Computed values

Task: estimate the r²SCAN+rVV10 result for (benzene)(1,3-cyclohexadiene)ruthenium adsorbed on α-cristobalite SiO2(101) with 2.4 OSiMe3 and 2.4 OH per nm² (coverage 0.61 per nm², intact) (remark: not checked against measurements; one of several forms of this termination).
Answer: E_ad (negative values indicate attraction to the surface) -0.53 eV

Q: What does rev-vdW-DF2 give for a substitutional Mo impurity at a lattice site 3.1 Å beneath the (100) surface of W?
A: The Δz of Mo from the topmost clean-surface atoms (positive outward) is -3.07 Å, the shift of Mo from its lattice site is 0.00 Å, the minimum Mo–W interatomic distance is 2.73 Å, the net Bader charge of Mo is 0.15 e and the largest atomic displacement in the host lattice is 0.01 Å.

Task: estimate the DFT-r2SCAN result for a carbon substitutional on oxygen in beta-Ga₂O₃ (charge +4, at a 4-fold site of Ga and a 3-fold site of O, C1 symmetry, local vibrational mode: the highest of 3 found about its light atoms) (remark: its lab check passed, but had no case like this; further local modes may be missing).
Answer: harmonic vibrational wavenumber 1460 1/cm, harmonic frequency calculated in the 80-atom host supercell with one k-point 1400 1/cm, ω_harm (¹²C → ¹³C at the defect's C) 1418 1/cm and harmonic LVM frequency with one ¹⁶O located 1.28 Å from the defect C replaced by ¹⁸O 1447 1/cm

Q: What does ωB97M-V//ωB97X-D3(BJ) give for gaseous BaCl (name: barium monochloride)?
A: The contribution of barium 6s atomic orbitals to the molecular orbital that loses an electron on vertical ionization is 88 %, the proportion of the orbital losing an electron on vertical ionization that is not described by the free atoms' occupied shells is 11 % and the r_rms (ionized orbital, vertical ionization) is 2.7 Å.

Q: What does r²SCAN+rVV10 give for the band of the Mo-Cl stretch of Cl bonded to Mo (mixed with the skeletal bend at Mo bonded to Cl, two O and Si; one mode per cell) at the reacting site after the step Si-H* + MoO2Cl2 → Si-MoO2Cl* + HCl on (2×1)-reconstructed Si₀.₅Ge₀.₅(100) surface with each dimer atom capped by a single H (supercell cross-section 1.2 nm²) (remark: one random arrangement of the alloy; the product may have lower forms)?
A: The average length of the stretching bonds is 2.269 Å, the longitudinal interatomic force constant (Cartesian IFC) of the bond is 15.2 eV/Å² and the contrib. of named motion to band is 73 %.

Q: What does PBEsol on r²SCAN+rVV10 geometries give for a vacancy of O at the 180° domain wall on (010) in polar orthorhombic (Pca21) HfO2 (with the tetragonal pattern reversed and the polar layers in register, which is locally Pbca, charge +1, defect at (0.25, 0.25, 0.25) of the non-polar parent's cell, 4-fold O site, one defect per 53 Å² of wall) (remark: not checked against measurements; uncorrected for its images' field, which can attract the wall)?
A: The defect-to-DW binding energy (positive means attraction) is -0.001 eV and the energy difference between the two domains (absolute value) is 0.000 eV.

Task: estimate the r²SCAN-D4//ωB97X-D3(BJ) result for gaseous InMe(OSiH3) (name: methyl(siloxo)indium) (remark: not checked against measurements).
Answer: vertical IE 7.85 eV, adiabatic IP 6.86 eV, vertical electron affinity (VEA) 1.51 eV, EA (adiabatic) 1.93 eV and vertical detachment energy (VDE) of the anion 2.23 eV

Q: What does LC-ωPBE-D3(BJ)/SMD//B3LYP-D4 give for the aqueous cleavage of the Si-O bond of SiF3-OSi(OH)2F (a cluster model of SiO2) by HF with H3O⁺ (3 further explicit waters, etchant at 1 mol/L, its parts already together, associative path) (remark: this method missed its lab check; in ωB97M-V/SMD it lies below a neighboring minimum, so is no barrier from that side)?
A: The ΔG(TS3, H transfer) vs. separated reactants at 25 °C is 21.1 kJ mol⁻¹ and the fourth transition-state free energy with respect to infinitely separated reactants (silicon–oxygen bond cleavage, 25 °C) is 38.3 kJ mol⁻¹.

Task: estimate the LAK on r²SCAN geometries result for an O atom (bonded to 1 In and 2 Zn; 2.80 Å from the defect) at interstitial H (charge -1; as H on metal; nearest metals Zn at 1.8 Å, In at 1.9 Å, Zn at 2.7 Å, Ga at 2.7 Å and In at 2.8 Å) in amorphous InGaZnO4 of low density (5.24 g/cm³) (remark: such values missed their lab check; a learned potential made the glass; usually not the lowest form at this charge; includes a lasting rearrangement of the glass).
Answer: nuclear quadrupole coupling constant C_Q of ¹⁷O 4.18 MHz

Task: estimate the DFT-HSE06 result for an interstitial arsenic atom in zincblende BP (q = -1) (remark: from a small supercell, whose images affect the defect strongly).
Answer: 2nd shortest As-P interatomic distance around As 2.49 Å, bond-stretching force constant between arsenic and its 2nd closest phosphorus atom 5.1 eV/Å², 3rd shortest As–P interatomic distance 2.54 Å and As–P stretching force constant for the 3rd nearest P atom 4.9 eV/Å²

Q: What does CCSD(T)//ωB97X-D3(BJ) give for the dissociative attachment process e + SiH₂(CO) → H⁻ + SiH(CO) in the gas phase (remark: not checked against measurements)?
A: The 0 K thermochemical threshold energy is 2.28 eV.

Q: What does optB88-vdW//rev-vdW-DF2 give for N2 adsorbed on Si-terminated CoSi2(111) precovered with 16.1 Si per nm² (1.12 nm² cell) (remark: the same calculation in rev-vdW-DF2 missed its lab check on clean surfaces)?
A: The adsorption energy, with more negative values meaning stronger binding is -0.11 eV and the weakening of adsorption relative to the clean surface (positive if weaker) is 0.02 eV.

Q: What does LAK on r²SCAN geometries give for an O atom (bonded to 2 In and 1 Ga; 3.43 Å from the defect) at an O vacancy (charge +2; the missing O was bonded to 1 In, 2 Ga and 1 Zn; nearest metals Zn at 2.0 Å, In at 2.1 Å, Ga at 2.2 Å, Ga at 2.3 Å and In at 3.7 Å) in In-Ga-Zn oxide (amorphous, 3:1:2 metal atomic ratio) (remark: such values missed their lab check; a learned potential made the glass; includes a lasting rearrangement of the glass)?
A: The nuclear quadrupole coupling constant C_Q of ¹⁷O is 4.93 MHz.

Q: What does r²SCAN+rVV10//rev-vdW-DF2 give for the Ta(CH₃O)(NH)*-to-Ta(CH₃OH)N* step on an ε-TaN(101̄1) slab terminated by N atoms (remark: this method puts whole depositions too far uphill)?
A: The energy of reaction with all species adsorbed separately is 1.33 eV.

Task: estimate the RPBE on r²SCAN geometries result for the (111) coherent twin boundary with a cation twin plane in NbC (Fm3̄m, #225) (remark: not checked against measurements).
Answer: planar fault energy 183 mJ/m²

Q: What does DFT (LDA) give for oxygen-deficient Sr-doped rutile TiO₂ (1 Ti-site Sr and 1 O vacancy in 16 f.u.) (minimum-energy arrangement among those tried, cell and ions relaxed to zero stress, Cm, a ≤ b along the undistorted rutile axes, single-domain state, fixed cell, 0 K) (remark: the same calculation in r2SCAN+rVV10 missed its lab check; the rutile cell is partly reconstructed; the rutile cell can't hold a distortion that may lower it; the cell is polar, so this may be a frozen ferroelectric's response; undoped rutile TiO2 comes out much too soft)?
A: The avg. static dielectric constant κ is 133, the static relative permittivity along the a axis is 93.5, the b-axis static dielectric constant is 93.5 and the zero-frequency relative permittivity for E ∥ c is 212.

Task: estimate the transition-state theory on optB88-vdW//r²SCAN+rVV10 result for the reaction Ru(EtCp)2 → C14H17Ru* + H* (by C-H scission; Ru(EtCp)2 = bis(ethylcyclopentadienyl)ruthenium) at a full inhibitor layer of hexanethiol (bound by HexSH → C6H13S* + ½ H2; 5.7 per nm²) on bare Ru(0001) (1.57 nm² cell, gas at 10 Pa) (remark: not checked against measurements; a structure isn't fully relaxed; from a constrained structure, not a true saddle; the final products' energy is unknown; the inhibitors move aside, over an unknown barrier; with estimated vibrations).
Answer: log10 of the site-normalized net reaction rate in s⁻¹ at 150 °C, with competing channels neglected -72.7, log10 of the site-normalized net reaction rate in s⁻¹ at 250 °C, with competing channels neglected -59.1 and log10 of the site-normalized net reaction rate in s⁻¹ at 350 °C, with competing channels neglected -49.9

Q: What does DFT-r2SCAN give for an H atom (neighbours Zn at 1.76 Å (which has 3 O), In at 1.93 Å (4 O); nearest O at 2.65 and 2.75 Å) at an O vacancy holding two H (charge +2; as one H on metal and a hydroxyl; the missing O was bonded to 1 In and 3 Zn; nearest metals In at 2.0 Å, Zn at 2.1 Å, Zn at 2.3 Å, Zn at 2.8 Å and Zn at 3.1 Å) in In-Ga-Zn oxide (amorphous, 3:1:1 metal atomic ratio) (remark: such values missed their lab check, which had only other elements; a learned potential made the glass)?
A: The electric quadrupole coupling constant C_Q of the ²H nucleus is 0.060 MHz and the η (EFG) is 0.14.

Task: estimate the ωB97M(2) with measured sublimation enthalpies and rev-vdW-DF2's formation energy of the solid result for the reaction TiCl₄(g) + 8 SiHCl₃(g) → TiSi₂(s) + 4 SiCl₄(g) + 2 SiCl₂(g) + 8 HCl(g) (remark: the same calculation in ωB97M-V missed its lab check).
Answer: enthalpy of reaction at 298 K 8.53 eV

Q: What does PBE0-D3(BJ)//ωB97X-D3(BJ) give for the gas-phase EI fragmentation SO₂(OH) + e⁻ → [SO(OH)]⁺ + O + 2e⁻ (remark: not checked against measurements)?
A: The 0 K thermochemical threshold energy is 12.73 eV.

Task: estimate the CCSD(T)//ωB97X-D3(BJ) result for the gas-phase ion-pair formation e⁻ + GaCp → Ga⁺ + Cp⁻ + e⁻ (remark: not checked against measurements).
Answer: 0 K thermochemical threshold energy 7.83 eV

Task: estimate the DFT-r2SCAN result for an interstitial O₂ molecule in amorphous In-Ga-Zn oxide (In:Ga:Zn = 10:1:1) (averaged over sites neighbouring voids) (remark: a learned potential made the glass; not checked against measurements, and a related check on crystals missed).
Answer: effective Hubbard correlation energy U of the defect 0.17 eV

Task: estimate the rev-vdW-DF2 with HSE06 band edges result for interstitial Ta in tetragonal PbTiO3 (P4mm) (with the pure elements as reservoirs) (remark: a lower state may be missing; an unsure finite-size correction; the guest may have taken a host atom's site; not checked against measurements).
Answer: defect formation energy at mid-gap -0.66 eV and most stable charge state with the Fermi level at midgap 5 e

Q: What does HSE06 on r²SCAN+rVV10 geometries give for O-doped rock-salt (Fm3̄m) AlN with 6.25% O on the anion sublattice and 2.08% charge-compensating vacancies on the cation sublattice (σ = 0, Al₄₇N₄₅O₃ supercell) (remark: not checked against measurements)?
A: The valence band top measured from that of the wurtzite phase, using anion alignment is -0.07 eV and the conduction-band offset relative to the wurtzite phase, aligned at the anions is 1.35 eV.

Task: estimate the DFT-r2SCAN result for an O atom (bonded to 3 In and 1 Ga; to 2 In and 1 Ga without the defect; 2.56 Å from the defect) at an O vacancy (charge +2; the missing O was bonded to 1 In and 2 Ga; nearest metals In at 2.0 Å, Ga at 2.6 Å, Ga at 2.7 Å, Zn at 3.1 Å and Zn at 3.3 Å) in In-Ga-Zn oxide (amorphous, 2:1:1 metal atomic ratio) (remark: not checked against measurements; a learned potential made the glass; without the cell's charged background, about 0.2 eV higher per unit of positive charge; with the core hole its sign may differ).
Answer: initial-state O 1s core-level binding energy shift relative to the O average in the defect-free film 0.44 eV and initial-state chemical shift of the O 1s XPS binding energy from the same atom's defect-free value 0.68 eV

Task: estimate the rev-vdW-DF2 result for BMe3 adsorbed on bare RuAl(110) (coverage 1.00 per nm², intact) (remark: the same calculation in r2SCAN+rVV10 missed its lab check).
Answer: E_ad (negative values indicate attraction to the surface) -1.05 eV

Task: estimate the PBEsol + dilute-defect thermodynamics result for TiSi (Pnma, #62) (off-stoichiometric, +0.2 at.% Si) (remark: the same calculation in r2SCAN missed its lab check on diffusion in compounds; a lower path may exist).
Answer: Q_eff ∥ b (300 °C, Si antisite-vacancy pair, formation + migration) 2.94 eV

Task: estimate the rev-vdW-DF2//r²SCAN+rVV10 result for PH₃ on 1 ML H-capped Si(110) (one H atop each top Si) (molecularly adsorbed at 0.80 per nm²) (remark: not checked against measurements).
Answer: E_ad (negative values indicate attraction to the surface) -0.15 eV

Q: What does HSE06-D3(BJ)//r²SCAN+rVV10 give for the reaction [C5H7O2]* + Ru(PhEt)(Et-chd) → [C5H7O2]Ru(PhEt)* + Et-chd (Ru(PhEt)(Et-chd) = (1-ethyl-1,4-cyclohexadiene)(ethylbenzene)ruthenium) at a full inhibitor layer of acetylacetone (enol) (bound by Hacac + NH2* → C5H7O2* + NH3; 3.4 per nm²) on amorphous Si3N4 with 4.3 NH2 and 4.3 NH per nm² (1.16 nm² cell) (remark: not checked against measurements; from a constrained structure, not a true saddle; its edge-sharing tetrahedra may be unusually reactive; one patch of a glass that a learned potential made; the products lie above the transition state; the slab has a lower form)?
A: The ΔE‡ relative to the separated reactants is 1.42 eV.

Q: What does harmonic transition-state theory on optB88-vdW//rev-vdW-DF2 give for the H-transfer step from adsorbed CH₃CH₂CHC to the Ir(111) surface, CH₃CH₂CHC* → CH₃CHCHC* + H* (remark: the same calculation in rev-vdW-DF2 missed its lab check on barriers)?
A: The log10(k_1/s⁻¹), forward step, T = 200 °C is 5.0, the log10(k_1/s⁻¹), forward step, T = 300 °C is 6.4, the log10(k_1/s⁻¹), forward step, T = 400 °C is 7.4 and the log10 of the reverse rate coefficient in s⁻¹ per surface site at 300 °C, for unit coverages of the reacting species is 6.4.

Task: estimate the rev-vdW-DF2 result for In in place of one Ni atom 2.0 Å below the ferromagnetic Ni(111) surface (remark: this method missed its lab check on pure metals).
Answer: incorporation energy of In in place of Ni (In supplied by gaseous InH₃ minus 3/2 H₂, removed atom added to the ferromagnetic Ni crystal) -1.77 eV and energy change on moving the impurity to this site from an equivalent site 4.0 Å below the surface -0.05 eV

Task: estimate the DFT-r2SCAN result for V_O + 2 F near the a-SiO₂/a-InGaZnO₄ interface (distance from interface 1 into the amorphous SiO₂: 0.3 Å) (remark: one site in one model; not checked against measurements).
Answer: total binding energy with respect to 2 isolated F atoms (positive = stable), with the charge state held at +1 8.67 eV and total binding energy with respect to 2 isolated F atoms (positive = stable), with the charge state held at 0 10.08 eV